First-principles data

Crystal & Space group & Case & Theory & Remark & Energy relative to the R-3m ordering [meV per atom] \\
\hline
Sb$_{2}$AsTe & P2/m & P2/m configuration, 67% heteroatomic pairs & PBEsol+SOC & doubtful: it includes the strain energy of another functional's geometry & 61.03 \\
CuInSe$_{2}$ & C2/m & - & vdW-DF-C09 & doubtful: it includes the strain energy of another functional's geometry & 13.00 \\